First-principles data

* TaBr2 adsorbate on Al3Ta(110), Al-terminated: rev-vdW-DF2 (remark: this method missed its lab check) formation energy (reference species: Ta(s), HBr(g), H2(g)) -2.41 eV
* Pca2₁ ZrO2 with 6.25% Ce on the cation sites, (111) film, biaxial strain ε = +1%, one quasi-random cation arrangement in a Zr30Ce2O64 cell: r2SCAN+rVV10 (remark: not checked against measurements) unit-cell dimension a 5.310 Å, lattice constant b 5.111 Å, c 5.129 Å
* amorphous InGaZnO4 cooled from the melt at 3 K/ps, Zn atom (bonded to 5 O at 1.88 to 2.47 Å), pristine, quenched model 3: LAK on r2SCAN geometries (remark: such values missed their lab check; a learned potential made the glass) zinc-67 quadrupolar coupling C_Q -27.3 MHz
* IrSi (space group Pnma, #62), (201) surface plane, outer planes as cut: IrSi/IrSi/Ir/Si at depths of 0.0/1.0/1.2/1.6 Å, axes: 5.6 × 3.3 × 6.3 Å: r2SCAN+rVV10//rev-vdW-DF2 (remark: not checked against measurements) specific surface energy 2.81 J m-2
* Nb (space group Im-3m, #229), substrate-free layer, 0.66 nm thick, parallel to the (100) plane, number of atomic layers N = 4: RPBE on rescaled r2SCAN geometries (remark: this method missed its lab check on elements' work functions) workfunction ϕ 3.44 eV
* gaseous RhCl(PF3), name: chloro(trifluorophosphine)rhodium: binary-encounter-Bethe (BEB) theory on Hartree-Fock orbitals with an ωB97M-V threshold (remark: not checked against measurements; Hartree-Fock's electronic state may differ from DFT's; a ground state's spin is unsure) Maxwellian EII rate coefficient at kT_e = 2 eV 2.9e-16 m³/s, Maxwellian EII rate coefficient at kT_e = 3 eV 2.4e-15 m³/s, Maxwellian EII rate coefficient at kT_e = 5 eV 1.5e-14 m³/s, Maxwellian EII rate coefficient at kT_e = 10 eV 8.1e-14 m³/s
* β-Ga2O3 (space group C2/m, #12), carbon on the oxygen site next to silicon on the gallium site, most stable geometry for each charge state: DD-r2SCAN (remark: not checked against measurements) V_rel (q = 0) 0.1 Å^3
* gas-phase reaction La(mmp)3 → La(mmp)2 + mmp, mmp: 1-methoxy-2-methyl-2-propoxo: ωB97M-V//PBE0-D3(BJ) (remark: not checked against measurements; the functionals disagree widely) bond dissociation energy at 298 K (as an enthalpy) 535.5 kJ/mol, Gibbs free energy of reaction at 298 K and 1 bar 473 kJ/mol, Gibbs free energy of reaction at 500 K and 1 bar 428 kJ/mol, Gibbs free energy of reaction at 700 K and 1 bar 384 kJ/mol
* inward hopping of Cl at the Si termination of NiSi2(111), chlorine coverage 2.0 nm⁻², from the most favorable site on the surface to the most favorable one at most 2.58 Å beneath it: r2SCAN+rVV10 + harmonic transition-state theory on rescaled rev-vdW-DF2 geometries and vibrations (remark: not checked against measurements; a lower route may have been missed; rough, as the saddle is mainly a motion of other atoms; the saddle leads to a state with a displaced host atom) log10 k (k in s⁻¹) at 200 °C -59.4, log10 k (k in s⁻¹) at 300 °C -47.0, log10 k (k in s⁻¹) at 400 °C -38.3
* Al2O3 on Si(001), Al atom (bonded to 6 O at 1.85 to 2.10 Å; 6.2 Å into the amorphous Al2O3 from the interface) in a stack: r2SCAN ΔSCF on HSE06 geometries (remark: atoms' shifts narrowly missed their lab check; one small model of the interface; the frozen core made Al's shifts 12% off in test molecules) Al 2p core-electron binding energy shift (ΔCEBE), with the a-Al2O3 interior average set to zero -0.24 eV
* Pca2₁ ZrO2 with 6.25% Ge on the cation sites, (001) film, +1% biaxial strain, one Zr30Ge2O64 SQS, lowest-barrier unconstrained switching path found, 32 f.u.: r2SCAN+rVV10 (remark: not checked against measurements) energy barrier to polarisation reversal, ΔEb 5.8 meV per formula unit
* a free-standing (01-11) film of 6 cation layers cut from hexagonal (P-3m1) La2O3, indexed on a 3.9 × 3.9 × 6.1 Å cell, 2×1 cell, with 3 HCl taken up on each face per 55 Å² cell: r2SCAN+rVV10 (remark: not checked against measurements; sensitive to the arrangement of H) eff. coordination no., cation layer 1 from the higher-vacuum-level side 6.3, eff. coordination no., cation layer 2 from the higher-vacuum-level side 6.0, eff. coordination no., cation layer 3 from the higher-vacuum-level side 5.9, eff. coordination no., cation layer 4 from the higher-vacuum-level side 5.9, eff. coordination no., cation layer 5 from the higher-vacuum-level side 6.0, eff. coordination no., cation layer 6 from the higher-vacuum-level side 6.3
* amorphous SiO2 surface bearing 4.1 OH groups per nm², reaction [C2F3O2]* + Mo(CO)6 → [C2F3O2]Mo(CO)5* + CO at a full inhibitor layer of CF3COOH (bound by CF3COOH + OH* → C2O2F3* + H2O; 3.4 per nm²), less one molecule per cell,, 1.45 nm² periodic slab model: ωB97M-V//r2SCAN+rVV10 (remark: not checked against measurements; one patch of a glass that a learned potential made; the slab has a lower form) reaction energy with the products still adsorbed, referenced to the separated reactants 0.47 eV
* Si_Al at the RhAl(110)/α-quartz SiO2(0001) coincidence interface with O-terminated SiO2, solute occupying the most compressed Al site, one per 1.25 nm², surface cells matched 10:6, rotated by 0°, SiO2 strained 0.9% and -1.1%: r2SCAN (remark: not checked against measurements; an idealized interface, with no sites tried inside the SiO2; the partner has distorted; the solute relaxes over 1 Å off that site) bulk-to-segregation-site energy difference for the solute, substitutional in bulk RhAl as reference (negative = exothermic segregation) -0.18 eV
* otherwise H-passivated Si(001)-(2×1) surface, band of the Si-Cl stretch of Cl bonded to Si (2 modes per cell) at the reacting site after the step SiH2Cl2(g) → SiH2Cl* + Cl* (at the two atoms of one dimer (bare Si and bare Sn)), slab model with a cell area of 2.4 nm²: PBEsol (remark: the product may have lower forms) ⟨d⟩ of the stretching bonds 2.076 Å
* RhNb (space group Pmma, #51), crystal structure from r²SCAN, cell edges b, c, a in order of increasing length: HSE06 + Boltzmann transport with a constant relaxation time (remark: the same calculation in r2SCAN missed its lab check on Hall coefficients for a constant mean free path) ordinary Hall effect (OHE) coefficient in a weak a-axis magnetic field at 295 K (negative for electrons) 0.881 ×10⁻¹⁰ m³/C, ordinary low-field Hall coefficient RH for B ∥ b at 295 K (negative for electrons) 2.00 ×10⁻¹⁰ m³/C, low-field ordinary Hall coefficient RH at 295 K for B ∥ c 1.57 ×10⁻¹⁰ m³/C, directionally averaged low-field Hall coefficient R0 at T = 295 K 1.49 ×10⁻¹⁰ m³/C